Relaxed structures from a DFT study of a free-standing (111) film of 6 cation layers cut from polar orthorhombic (Pca21) ZrO2; polar axis c, 1×2 cell, with 2 × (OH⁻ added on the positive face and H⁺ added on the negative face), doped with 2 La for Zr and 1 O vacancy per 92 Å² cell

They can include metastable forms, forms that only their symmetry keeps from distorting, and reference structures, such as a clean host or a free molecule. Many lattices were held, and may come from another functional. Learned potentials proposed many of the starting structures, and made any amorphous part.

A film (4 H, 2 La, 97 O and 46 Zr atoms), relaxed in r2SCAN+rVV10:
149
Lattice="7.1749 0 0 7.1432 12.7555 0 0 0 33.2" pbc="T T F"
H 9.223 11.523 6.998
H 8.628 3.818 7.083
O 8.082 3.342 7.717
O 9.138 11 7.8
O 4.692 6.336 8.219
O 12.27 12.004 8.249
O 8.868 5.832 8.334
O 0.484 0.413 8.394
O 7.187 8.802 8.434
O 3.733 2.677 8.507
O 10.558 8.842 8.989
Zr 7.114 11.256 8.958
Zr 1.736 1.815 9.126
Zr 3.559 4.885 9.069
Zr 5.257 1.27 9.229
Zr 8.8 7.707 9.227
Zr 5.429 7.963 9.182
Zr 10.763 10.977 9.248
Zr 7.345 4.589 9.413
O 6.783 2.601 9.622
O 3.313 0.29 9.722
O 7.011 6.607 9.922
O 12.687 10.052 9.96
O 9.137 3.773 10.127
O 5.204 4.616 10.209
O 8.569 10.924 10.253
O 10.089 6.424 10.449
O 13.348 12.666 10.525
O 1.577 1.422 11.191
O 4.572 2.031 11.159
O 5.205 7.787 11.228
O 8.265 8.391 11.181
O 10.804 10.942 11.426
O 7.334 4.654 11.646
Zr 3.485 0.383 11.887
Zr 5.412 3.683 12.07
Zr 7.068 6.814 12.063
Zr 12.419 9.736 12.126
Zr 8.878 3.293 12.225
Zr 8.925 10.069 12.151
Zr 7.126 0.232 12.279
O 3.393 4.451 12.345
Zr 10.779 6.587 12.318
O 6.902 10.829 12.457
O 6.942 2.306 12.764
O 10.596 8.653 12.818
O 9.022 12.151 12.811
O 5.47 5.807 12.99
O 5.064 0.042 13.114
O 8.76 6.51 13.159
O 2.885 1.844 13.397
O 6.404 8.39 13.408
O 5.122 3.601 14.244
O 8.76 9.693 14.235
O 11.663 10.477 14.167
O 8.611 3.925 14.304
O 7.154 0.175 14.469
O 10.817 6.67 14.586
Zr 10.628 8.817 14.986
Zr 8.982 5.755 15.142
Zr 12.669 11.945 15.079
La 6.99 2.417 15.206
Zr 3.486 2.548 15.182
Zr 5.239 5.491 15.229
La 9.041 11.957 15.223
O 7.001 6.493 15.281
Zr 7.198 8.64 15.288
O 4.874 1.105 15.776
O 6.971 10.659 15.883
O 1.899 1.621 16.046
O 3.387 4.428 15.955
O 9.059 7.809 16.043
O 5.172 8.501 16.092
O 6.26 4.249 16.546
O 10.167 10.348 16.458
O 12.326 11.828 17.24
O 8.702 5.47 17.278
O 4.536 6.175 17.26
O 8.121 12.46 17.414
O 7.227 8.673 17.592
O 3.703 2.417 17.66
O 6.923 2.135 17.965
Zr 7.014 10.86 18.035
Zr 3.451 4.525 18.081
Zr 5.346 7.787 18.13
Zr 5.193 0.999 18.164
Zr 1.816 1.405 18.156
Zr 8.813 7.411 18.201
Zr 10.729 10.63 18.347
Zr 7.112 4.343 18.356
O 10.51 8.521 18.417
O 10.495 12.728 18.823
O 6.922 6.37 18.872
O 8.949 3.438 18.975
O 12.589 9.837 19.019
O 8.713 10.534 19.148
O 5.134 4.247 19.2
O 9.949 6.053 19.438
O 13.496 12.469 19.423
O 4.656 1.706 20.163
O 8.196 8.083 20.208
O 1.557 1.143 20.268
O 5.144 7.513 20.283
O 7.194 4.313 20.598
O 10.782 10.713 20.607
Zr 3.433 0.137 20.983
Zr 6.995 6.525 21
Zr 5.32 3.373 21.137
Zr 8.91 9.754 21.115
Zr 12.359 9.446 21.243
Zr 8.777 3.074 21.252
O 3.318 4.162 21.317
Zr 10.719 6.336 21.283
O 6.897 10.552 21.326
Zr 14.274 12.705 21.268
O 6.905 1.97 21.853
O 10.483 8.351 21.854
O 8.966 11.879 21.949
O 5.391 5.488 21.973
O 8.708 6.143 22.085
O 12.27 12.538 22.084
O 2.899 1.702 22.383
O 6.452 8.083 22.405
O 5.143 3.2 23.235
O 8.163 3.725 23.185
O 8.718 9.582 23.224
O 11.735 10.11 23.188
O 0.031 0.002 23.548
O 3.607 6.385 23.558
Zr 8.873 5.497 24.022
Zr 12.444 11.871 24.019
Zr 6.986 2.11 24.065
Zr 5.121 5.038 24.082
Zr 10.56 8.496 24.066
Zr 8.693 11.416 24.067
Zr 3.388 2.01 24.301
Zr 6.959 8.397 24.311
O 6.848 6.078 24.372
O 10.417 12.46 24.361
O 5.252 1.129 24.824
O 3.245 4.159 24.794
O 8.825 7.511 24.821
O 6.821 10.539 24.797
O 1.526 1.774 25.04
O 5.097 8.161 25.051
O 6.243 3.664 25.436
O 9.811 10.05 25.432
H 6.742 3.955 26.202
H 10.303 10.341 26.202

A film (4 H, 2 La, 97 O and 46 Zr atoms), relaxed in r2SCAN+rVV10:
149
Lattice="7.1749 0 0 7.1432 12.7555 0 0 0 33.2" pbc="T T F"
H 8.633 3.792 7.036
H 9.245 11.575 7.015
O 8.09 3.323 7.678
O 9.175 10.996 7.781
O 4.676 6.363 8.176
O 12.284 12.047 8.241
O 0.557 0.398 8.329
O 8.864 5.828 8.267
O 7.196 8.828 8.397
O 3.727 2.649 8.471
Zr 7.137 11.284 8.933
Zr 3.548 4.897 9.012
O 10.556 8.861 8.982
Zr 1.756 1.808 9.101
Zr 5.429 7.979 9.14
Zr 5.243 1.272 9.221
Zr 8.804 7.707 9.166
Zr 10.779 11.001 9.245
Zr 7.341 4.576 9.351
O 6.791 2.586 9.587
O 3.331 0.295 9.754
O 7.012 6.602 9.848
O 12.688 10.072 9.925
O 9.147 3.774 10.082
O 5.182 4.6 10.147
O 8.61 10.988 10.241
O 10.068 6.41 10.397
O 13.431 12.684 10.485
O 4.586 2.015 11.146
O 8.252 8.408 11.109
O 1.582 1.412 11.182
O 5.204 7.773 11.176
O 10.827 10.988 11.439
O 7.311 4.625 11.542
Zr 3.467 0.413 11.937
Zr 5.423 3.664 12.023
Zr 7.087 6.787 11.981
Zr 12.443 9.735 12.091
Zr 8.94 10.073 12.081
Zr 8.887 3.33 12.191
Zr 7.176 0.216 12.264
O 3.412 4.449 12.327
Zr 10.792 6.564 12.265
O 6.928 10.843 12.385
O 10.567 8.647 12.726
O 6.99 2.269 12.807
O 5.5 5.751 12.927
O 9.04 12.15 12.935
O 8.772 6.486 13.046
O 5.159 0.157 13.091
O 2.859 1.963 13.342
O 6.435 8.361 13.309
O 8.255 4.026 14.15
O 11.794 10.425 14.079
O 5.199 3.429 14.162
O 8.77 9.835 14.17
O 10.841 6.595 14.492
O 7.274 0.274 14.564
Zr 10.653 8.797 14.85
Zr 7.043 2.456 14.952
Zr 12.524 12.088 15.035
Zr 5.257 5.344 15.096
Zr 8.96 5.705 15.07
Zr 8.81 11.719 15.123
O 3.372 0.081 15.242
Zr 3.578 2.234 15.215
Zr 7.111 8.64 15.198
O 6.945 6.466 15.253
O 9.008 7.806 15.733
O 6.912 10.708 15.703
O 3.415 4.276 15.775
O 5.436 1.466 15.911
O 5.093 8.426 16.009
O 1.571 2.114 16.071
O 6.428 4.034 16.349
O 10.063 10.259 16.321
O 4.567 6.089 17.105
O 8.775 5.365 17.167
O 12.257 12.027 17.192
O 8.601 12.308 17.244
O 7.121 8.563 17.418
O 3.626 2.31 17.513
Zr 3.464 4.457 17.926
Zr 5.488 7.603 18.032
Zr 1.8 1.405 18.066
La 9.049 7.613 18.141
La 6.936 10.813 18.146
Zr 10.593 10.965 18.107
Zr 5.241 1.16 18.16
O 7.013 2.144 18.208
Zr 7.206 4.291 18.225
O 11.961 9.498 18.649
O 6.971 6.31 18.833
O 3.386 0.094 18.901
O 9.061 3.481 18.983
O 5.187 4.106 19.018
O 9.021 10.025 18.979
O 10.269 6.049 19.36
O 13.458 12.675 19.46
O 1.564 1.162 20.244
O 4.58 1.797 20.208
O 5.216 7.542 20.223
O 8.21 8.058 20.362
O 7.226 4.336 20.536
O 10.842 10.83 20.588
O 6.905 10.523 20.889
Zr 3.454 0.193 21.004
Zr 7.024 6.527 20.96
Zr 5.361 3.424 21.078
Zr 8.976 9.786 21.092
Zr 8.807 3.103 21.194
Zr 12.329 9.458 21.205
Zr 7.138 0.038 21.269
O 3.354 4.187 21.331
Zr 3.581 6.324 21.265
O 6.923 2.023 21.829
O 10.508 8.378 21.79
O 5.42 5.507 21.942
O 8.917 11.857 21.901
O 8.755 6.12 22.055
O 12.316 12.571 22.096
O 2.845 1.717 22.404
O 6.4 8.129 22.404
O 11.764 10.134 23.138
O 5.157 3.212 23.204
O 8.161 3.758 23.174
O 8.706 9.596 23.185
O 0.059 0.04 23.541
O 3.646 6.416 23.55
Zr 8.895 5.518 23.992
Zr 10.586 8.512 24.044
Zr 8.696 11.426 24.046
Zr 12.454 11.912 24.021
Zr 7.01 2.152 24.051
Zr 5.14 5.042 24.055
Zr 3.393 2.046 24.292
O 6.855 6.114 24.347
Zr 6.959 8.404 24.282
O 10.42 12.473 24.321
O 5.26 1.153 24.814
O 3.264 4.183 24.772
O 8.845 7.534 24.78
O 6.83 10.572 24.766
O 1.539 1.821 25.051
O 5.098 8.218 25.058
O 6.25 3.692 25.423
O 9.823 10.065 25.398
H 6.754 3.989 26.185
H 10.309 10.343 26.177

A film (4 H, 2 La, 97 O and 46 Zr atoms), relaxed in r2SCAN+rVV10:
149
Lattice="7.1749 0 0 7.1432 12.7555 0 0 0 33.4" pbc="T T F"
H 10.015 11.015 6.99
O 9.577 11.111 7.84
H 8.659 12.358 8.007
O 0.827 0.17 8.484
O 8.771 5.472 8.543
O 4.535 6.372 8.527
O 12.361 11.855 8.49
O 3.357 2.756 8.588
O 6.852 9.057 8.581
O 7.268 2.75 8.945
O 10.8 8.986 9.113
La 5.31 1.457 9.241
La 8.818 7.849 9.23
Zr 3.471 4.865 9.326
Zr 6.935 11.106 9.346
Zr 1.846 1.778 9.503
Zr 5.348 7.986 9.48
Zr 10.816 11.001 9.584
Zr 7.362 4.619 9.774
O 3.302 0.282 10.081
O 6.906 6.621 10.17
O 5.258 4.225 10.264
O 8.711 10.671 10.321
O 9.13 3.723 10.502
O 12.679 10.119 10.461
O 10.105 6.331 10.739
O 13.657 12.717 10.717
O 1.551 1.44 11.549
O 4.568 2.037 11.559
O 5.123 7.811 11.559
O 8.154 8.417 11.568
O 10.771 11.011 11.816
O 7.238 4.626 11.894
Zr 3.449 0.432 12.266
Zr 7.027 6.847 12.32
Zr 5.338 3.689 12.418
Zr 8.905 10.085 12.403
Zr 12.39 9.744 12.529
Zr 7.134 0.229 12.601
Zr 8.857 3.34 12.59
Zr 10.722 6.622 12.621
O 3.373 4.477 12.7
O 6.919 10.862 12.704
O 6.932 2.29 13.146
O 10.504 8.68 13.139
O 5.426 5.78 13.263
O 8.995 12.167 13.257
O 5.121 0.116 13.4
O 8.71 6.503 13.424
O 2.806 1.973 13.717
O 6.356 8.375 13.714
O 5.139 3.428 14.535
O 8.189 4.047 14.502
O 8.704 9.812 14.533
O 11.735 10.441 14.479
O 7.21 0.267 14.873
O 10.794 6.649 14.879
Zr 6.999 2.447 15.293
Zr 10.572 8.838 15.286
Zr 8.922 5.722 15.401
Zr 12.482 12.094 15.389
Zr 5.209 5.367 15.466
Zr 8.774 11.748 15.461
O 3.328 0.111 15.62
Zr 3.538 2.246 15.591
O 6.903 6.49 15.607
Zr 7.109 8.632 15.581
O 3.334 4.302 16.12
O 6.898 10.681 16.114
O 5.405 1.417 16.254
O 8.979 7.797 16.252
O 1.525 2.161 16.394
O 5.095 8.551 16.393
O 6.385 4.017 16.663
O 9.952 10.396 16.662
O 4.601 6.062 17.441
O 8.168 12.439 17.44
O 8.703 5.463 17.504
O 12.273 11.839 17.502
O 3.603 2.274 17.844
O 7.175 8.653 17.839
Zr 3.403 4.469 18.258
Zr 6.973 10.846 18.252
Zr 5.203 1.007 18.435
Zr 1.728 1.357 18.363
Zr 8.774 7.389 18.434
Zr 5.301 7.739 18.36
Zr 7.107 4.267 18.543
Zr 10.678 10.645 18.541
O 6.9 2.128 18.571
O 10.472 8.507 18.572
O 6.897 6.318 19.089
O 10.467 12.695 19.09
O 8.971 3.45 19.217
O 12.543 9.828 19.218
O 5.098 4.16 19.35
O 8.668 10.538 19.348
O 9.991 6.048 19.611
O 13.562 12.425 19.611
O 4.615 1.674 20.412
O 8.186 8.053 20.411
O 1.55 1.128 20.491
O 5.122 7.506 20.489
O 7.165 4.297 20.804
O 10.736 10.675 20.804
Zr 3.397 0.114 21.209
Zr 6.968 6.492 21.208
Zr 5.307 3.352 21.329
Zr 8.878 9.731 21.328
Zr 12.329 9.438 21.449
Zr 8.758 3.06 21.451
O 3.303 4.147 21.529
Zr 10.694 6.312 21.487
O 6.874 10.525 21.531
Zr 14.264 12.689 21.487
O 6.885 1.949 22.063
O 10.457 8.327 22.062
O 5.363 5.473 22.166
O 8.935 11.85 22.167
O 8.688 6.117 22.279
O 12.26 12.494 22.28
O 2.859 1.686 22.606
O 6.43 8.063 22.605
O 5.121 3.182 23.431
O 8.136 3.711 23.394
O 8.693 9.559 23.431
O 11.707 10.089 23.394
O 3.584 6.361 23.762
O 7.156 12.738 23.763
Zr 8.851 5.475 24.225
Zr 12.423 11.852 24.226
Zr 6.964 2.093 24.269
Zr 5.096 5.012 24.282
Zr 10.536 8.471 24.268
Zr 8.667 11.389 24.283
Zr 3.359 1.993 24.51
Zr 6.931 8.37 24.51
O 6.822 6.057 24.564
O 10.393 12.435 24.564
O 5.227 1.109 25.02
O 3.222 4.139 25.003
O 8.799 7.487 25.019
O 6.793 10.516 25.003
O 1.5 1.759 25.255
O 5.072 8.137 25.255
O 6.213 3.645 25.641
O 9.785 10.022 25.64
H 6.709 3.933 26.41
H 10.281 10.31 26.41

A film (4 H, 2 La, 97 O and 46 Zr atoms), relaxed in r2SCAN+rVV10:
149
Lattice="7.1749 0 0 7.1432 12.7555 0 0 0 33.4" pbc="T T F"
H 8.381 10.62 7.024
H 6.483 8.943 7.524
O 7.926 10.16 7.734
O 6.396 8.184 8.116
O 4.504 6.071 8.277
O 0.861 0.204 8.523
O 3.316 2.71 8.519
O 12.363 11.845 8.474
O 8.717 5.516 8.571
O 7.249 2.756 8.9
O 10.723 8.998 8.987
La 5.29 1.491 9.203
Zr 3.387 4.742 9.215
La 8.584 7.94 9.162
Zr 7.101 11.354 9.282
Zr 1.804 1.693 9.454
Zr 4.971 7.591 9.472
Zr 7.309 4.599 9.741
Zr 11.029 10.921 9.682
O 3.348 0.215 10.071
O 5.221 4.189 10.226
O 6.811 6.593 10.189
O 5.65 10.039 10.337
O 8.807 10.663 10.312
O 9.094 3.722 10.469
O 10.395 6.485 10.53
O 6.478 0.048 10.739
O 1.576 1.411 11.524
O 4.539 2.055 11.528
O 8.187 8.387 11.52
O 5.143 7.808 11.592
O 10.898 10.985 11.799
O 7.224 4.614 11.866
Zr 3.494 0.432 12.228
Zr 7.027 6.833 12.3
Zr 5.331 3.692 12.375
Zr 8.96 10.067 12.359
Zr 8.864 3.329 12.541
Zr 12.49 9.719 12.469
Zr 7.185 0.234 12.595
O 3.368 4.511 12.601
Zr 10.747 6.631 12.57
O 6.985 10.859 12.641
O 6.952 2.292 13.112
O 10.528 8.687 13.102
O 5.428 5.775 13.238
O 9.063 12.14 13.221
O 8.75 6.482 13.349
O 5.159 0.132 13.385
O 2.824 1.986 13.683
O 6.419 8.376 13.69
O 11.807 10.428 14.437
O 5.154 3.436 14.497
O 8.217 4.053 14.462
O 8.741 9.812 14.503
O 7.257 0.263 14.838
O 10.821 6.658 14.832
Zr 10.618 8.844 15.239
Zr 7.03 2.455 15.257
Zr 5.238 5.373 15.434
Zr 8.955 5.726 15.358
Zr 8.819 11.744 15.427
Zr 12.517 12.091 15.353
O 3.366 0.115 15.587
Zr 3.571 2.249 15.551
O 6.943 6.49 15.556
Zr 7.155 8.64 15.559
O 3.363 4.308 16.082
O 6.942 10.685 16.089
O 5.444 1.422 16.217
O 9.019 7.799 16.216
O 1.556 2.167 16.357
O 5.136 8.545 16.357
O 6.415 4.022 16.624
O 10.006 10.399 16.62
O 4.634 6.067 17.403
O 8.212 12.441 17.407
O 8.737 5.466 17.465
O 12.313 11.844 17.468
O 3.639 2.279 17.804
O 7.214 8.657 17.808
Zr 3.438 4.472 18.222
Zr 7.013 10.854 18.224
Zr 1.766 1.362 18.323
Zr 5.338 7.743 18.323
Zr 5.24 1.013 18.396
Zr 8.815 7.391 18.397
O 6.937 2.133 18.533
Zr 7.144 4.271 18.505
O 10.511 8.512 18.536
Zr 10.719 10.65 18.504
O 6.932 6.323 19.05
O 10.506 12.701 19.052
O 9.008 3.455 19.182
O 12.582 9.832 19.182
O 5.134 4.165 19.312
O 8.709 10.542 19.313
O 10.026 6.052 19.576
O 13.599 12.432 19.578
O 4.652 1.681 20.375
O 8.224 8.058 20.375
O 1.587 1.133 20.453
O 5.158 7.51 20.453
O 7.201 4.302 20.765
O 10.775 10.681 20.768
Zr 3.434 0.12 21.169
Zr 7.005 6.498 21.168
Zr 5.344 3.358 21.295
Zr 8.917 9.736 21.294
Zr 8.795 3.064 21.413
Zr 12.367 9.441 21.413
O 3.339 4.152 21.494
Zr 3.554 6.318 21.454
O 6.912 10.53 21.494
Zr 7.126 12.696 21.455
O 6.922 1.955 22.028
O 10.494 8.333 22.027
O 5.4 5.478 22.131
O 8.972 11.856 22.132
O 8.723 6.123 22.244
O 12.295 12.501 22.245
O 2.895 1.691 22.571
O 6.468 8.069 22.57
O 5.158 3.187 23.396
O 8.17 3.718 23.357
O 8.731 9.565 23.396
O 11.743 10.095 23.358
O 3.62 6.367 23.727
O 7.192 12.745 23.729
Zr 7.001 2.101 24.236
Zr 5.132 5.019 24.246
Zr 8.886 5.48 24.189
Zr 10.573 8.478 24.236
Zr 8.704 11.396 24.246
Zr 12.458 11.858 24.19
Zr 3.398 1.999 24.476
O 6.858 6.063 24.532
Zr 6.97 8.376 24.476
O 10.429 12.441 24.533
O 5.264 1.115 24.988
O 3.258 4.145 24.965
O 8.836 7.493 24.988
O 6.83 10.522 24.965
O 1.538 1.767 25.22
O 5.109 8.144 25.22
O 6.248 3.652 25.607
O 9.82 10.029 25.607
H 6.744 3.942 26.375
H 10.315 10.319 26.376

A film (4 H, 2 La, 97 O and 46 Zr atoms), relaxed in r2SCAN+rVV10:
149
Lattice="7.1749 0 0 7.1432 12.7555 0 0 0 33.1" pbc="T T F"
H 8.35 9.882 6.98
H 8.265 12.754 7.298
O 8.517 10.73 7.406
O 12.606 11.959 7.993
O 0.976 0.294 8.206
O 4.819 6.216 8.209
O 3.472 2.876 8.265
O 8.826 5.74 8.384
O 7.159 8.669 8.433
O 7.365 2.85 8.606
O 10.551 8.575 8.798
La 5.466 1.428 8.902
La 10.61 10.975 8.881
Zr 7.005 11.06 8.942
Zr 3.604 4.882 9.032
Zr 1.986 1.873 9.207
Zr 5.401 7.889 9.219
Zr 8.801 7.65 9.281
Zr 7.403 4.639 9.526
O 3.414 0.413 9.733
O 5.319 4.269 10.048
O 6.981 6.609 10.025
O 12.696 9.965 9.956
O 9.207 3.779 10.202
O 8.599 10.833 10.208
O 10.198 6.368 10.445
O 13.697 12.703 10.375
O 1.621 1.461 11.226
O 8.36 8.346 11.204
O 4.689 2.029 11.268
O 5.188 7.787 11.283
O 10.843 11.009 11.525
O 7.307 4.588 11.636
Zr 3.53 0.412 11.91
Zr 7.087 6.838 12.131
Zr 12.42 9.768 12.14
Zr 8.985 10.116 12.103
Zr 5.41 3.655 12.154
Zr 7.185 0.206 12.253
Zr 8.935 3.328 12.307
O 3.444 4.482 12.413
Zr 10.809 6.618 12.362
O 6.945 10.842 12.391
O 7.02 2.262 12.87
O 10.588 8.674 12.851
O 9.053 12.175 12.944
O 5.499 5.772 13.002
O 5.187 0.106 13.085
O 8.801 6.496 13.141
O 2.906 1.964 13.404
O 6.467 8.397 13.388
O 8.278 4.035 14.217
O 8.778 9.826 14.234
O 11.824 10.426 14.167
O 5.219 3.423 14.261
O 7.273 0.248 14.572
O 10.873 6.644 14.599
Zr 7.077 2.424 15.002
Zr 10.656 8.849 14.988
Zr 9.006 5.712 15.125
Zr 12.552 12.079 15.073
Zr 5.29 5.357 15.199
Zr 8.843 11.756 15.157
O 3.405 0.103 15.316
Zr 3.612 2.232 15.287
O 6.984 6.49 15.286
Zr 7.191 8.641 15.281
O 3.411 4.292 15.837
O 6.976 10.676 15.824
O 5.479 1.411 15.958
O 9.053 7.799 15.953
O 1.608 2.14 16.094
O 5.18 8.538 16.09
O 6.477 4.016 16.376
O 10.036 10.397 16.362
O 8.248 12.434 17.146
O 8.782 5.465 17.216
O 4.684 6.055 17.156
O 12.35 11.834 17.202
O 7.253 8.65 17.543
O 3.679 2.267 17.552
Zr 3.481 4.46 17.972
Zr 7.05 10.845 17.956
Zr 5.28 0.999 18.133
Zr 1.807 1.35 18.07
Zr 8.854 7.391 18.141
Zr 5.383 7.739 18.067
Zr 10.756 10.643 18.242
O 6.979 2.122 18.273
Zr 7.185 4.262 18.259
O 10.553 8.503 18.272
O 6.976 6.315 18.798
O 10.546 12.69 18.796
O 9.048 3.445 18.926
O 12.621 9.825 18.922
O 5.177 4.154 19.06
O 8.747 10.532 19.052
O 10.069 6.045 19.32
O 13.64 12.421 19.317
O 4.695 1.669 20.119
O 8.265 8.051 20.118
O 1.629 1.124 20.199
O 5.201 7.504 20.196
O 7.243 4.291 20.516
O 10.815 10.672 20.51
Zr 3.477 0.109 20.915
Zr 7.047 6.489 20.916
Zr 5.384 3.345 21.04
Zr 8.958 9.729 21.035
Zr 8.836 3.054 21.163
O 3.381 4.142 21.238
Zr 3.598 6.309 21.195
Zr 12.407 9.434 21.157
O 6.953 10.521 21.238
Zr 7.168 12.685 21.194
O 6.964 1.943 21.774
O 10.535 8.323 21.77
O 5.442 5.469 21.875
O 9.014 11.847 21.875
O 8.767 6.113 21.988
O 12.339 12.49 21.989
O 2.939 1.681 22.317
O 6.508 8.059 22.314
O 5.201 3.178 23.142
O 8.215 3.706 23.104
O 8.772 9.556 23.139
O 11.786 10.085 23.102
O 3.664 6.357 23.471
O 7.235 12.734 23.472
Zr 8.931 5.47 23.933
Zr 12.503 11.847 23.934
Zr 7.043 2.088 23.981
Zr 5.175 5.009 23.992
Zr 10.615 8.467 23.977
Zr 8.747 11.385 23.992
Zr 3.439 1.987 24.222
Zr 7.011 8.366 24.219
O 6.901 6.052 24.277
O 10.473 12.43 24.278
O 5.307 1.104 24.73
O 3.301 4.135 24.711
O 8.878 7.483 24.728
O 6.873 10.511 24.71
O 1.58 1.755 24.967
O 5.151 8.133 24.964
O 6.291 3.64 25.352
O 9.863 10.017 25.35
H 6.788 3.93 26.12
H 10.36 10.306 26.119

A film (4 H, 2 La, 97 O and 46 Zr atoms), relaxed in r2SCAN+rVV10:
149
Lattice="7.1749 0 0 7.1432 12.7555 0 0 0 33.1" pbc="T T F"
H 9.321 10.357 7.007
H 8.412 12.515 7.516
O 9.201 10.999 7.712
O 4.959 6.589 8.044
O 0.651 0.257 8.1
O 3.305 2.495 8.1
O 12.313 11.747 8.167
O 8.576 5.975 8.28
O 7.225 2.852 8.535
O 7.163 8.971 8.502
La 3.536 4.911 8.611
La 5.306 1.37 8.841
O 10.527 8.883 8.991
Zr 7.031 11.097 9.022
Zr 1.784 1.802 9.135
Zr 5.404 8.04 9.228
Zr 8.755 7.775 9.328
Zr 10.756 10.982 9.284
Zr 7.322 4.707 9.454
O 3.276 0.248 9.733
O 5.35 4.29 9.977
O 6.938 6.721 10.033
O 9.071 3.737 10.066
O 12.655 10.107 10.09
O 8.622 10.923 10.241
O 10.049 6.548 10.409
O 13.627 12.731 10.377
O 1.56 1.455 11.205
O 4.55 2.068 11.171
O 8.204 8.47 11.243
O 5.119 7.842 11.3
O 10.799 11.032 11.501
O 7.275 4.673 11.594
Zr 3.458 0.467 11.911
Zr 5.341 3.711 12.044
Zr 7.013 6.871 12.119
Zr 8.868 3.367 12.202
Zr 12.391 9.786 12.219
Zr 8.931 10.149 12.154
Zr 7.143 0.247 12.25
O 3.37 4.528 12.284
Zr 10.728 6.662 12.303
O 6.901 10.898 12.435
O 6.937 2.319 12.786
O 10.512 8.723 12.855
O 5.42 5.793 12.954
O 9.019 12.206 12.961
O 5.125 0.166 13.067
O 8.74 6.566 13.125
O 2.827 2.02 13.364
O 6.377 8.433 13.421
O 8.23 4.077 14.15
O 5.146 3.467 14.196
O 11.731 10.488 14.17
O 8.709 9.86 14.252
O 7.219 0.312 14.539
O 10.809 6.681 14.568
Zr 7.015 2.488 14.937
Zr 10.587 8.877 14.988
Zr 5.222 5.392 15.147
Zr 8.937 5.746 15.086
Zr 12.497 12.144 15.06
Zr 3.548 2.286 15.244
Zr 8.784 11.806 15.158
O 3.341 0.159 15.306
O 6.92 6.525 15.256
Zr 7.132 8.68 15.294
O 3.35 4.336 15.802
O 6.904 10.728 15.808
O 5.421 1.466 15.922
O 8.993 7.831 15.946
O 1.535 2.195 16.058
O 5.113 8.588 16.083
O 6.419 4.056 16.326
O 9.962 10.442 16.356
O 4.625 6.094 17.125
O 8.172 12.487 17.126
O 8.718 5.501 17.187
O 12.284 11.886 17.18
O 3.616 2.317 17.516
O 7.188 8.691 17.529
Zr 3.419 4.504 17.94
Zr 6.982 10.893 17.944
Zr 1.744 1.405 18.035
Zr 5.313 7.774 18.047
Zr 5.214 1.052 18.107
Zr 8.792 7.426 18.123
O 6.913 2.17 18.249
Zr 7.12 4.303 18.217
Zr 10.694 10.689 18.224
O 10.488 8.546 18.255
O 6.912 6.355 18.772
O 10.478 12.739 18.767
O 8.984 3.49 18.896
O 12.557 9.868 18.902
O 5.114 4.195 19.027
O 8.68 10.582 19.033
O 10.008 6.086 19.294
O 13.565 12.467 19.296
O 4.625 1.717 20.09
O 8.2 8.092 20.096
O 1.56 1.168 20.168
O 5.135 7.543 20.173
O 7.178 4.335 20.484
O 10.749 10.716 20.486
Zr 3.408 0.156 20.884
Zr 6.981 6.53 20.889
Zr 5.322 3.391 21.012
Zr 8.893 9.773 21.013
Zr 8.769 3.096 21.13
Zr 12.341 9.475 21.132
O 3.315 4.184 21.209
Zr 10.706 6.349 21.173
O 6.886 10.563 21.214
Zr 14.275 12.728 21.17
O 6.896 1.987 21.745
O 10.469 8.365 21.745
O 8.947 11.891 21.85
O 5.376 5.51 21.85
O 8.7 6.153 21.963
O 12.269 12.535 21.962
O 2.869 1.724 22.287
O 6.442 8.101 22.289
O 5.133 3.221 23.114
O 8.146 3.748 23.075
O 8.706 9.6 23.114
O 11.717 10.127 23.076
O 0.022 0.021 23.445
O 3.595 6.398 23.446
Zr 8.861 5.51 23.908
Zr 12.432 11.89 23.906
Zr 6.975 2.131 23.952
Zr 5.107 5.05 23.968
Zr 10.546 8.51 23.953
Zr 8.678 11.429 23.967
Zr 3.37 2.03 24.193
Zr 6.942 8.409 24.194
O 6.833 6.093 24.253
O 10.404 12.472 24.254
O 5.237 1.148 24.702
O 3.232 4.175 24.685
O 8.809 7.525 24.701
O 6.804 10.554 24.685
O 1.511 1.796 24.938
O 5.083 8.174 24.938
O 6.224 3.681 25.326
O 9.795 10.06 25.325
H 6.721 3.971 26.093
H 10.293 10.35 26.093
